Sn<sub>8</sub>AgLa<sub>2</sub> (space group P4/mmm, no. 123) by r2SCAN meta-GGA → formation energy -0.32 eV per atom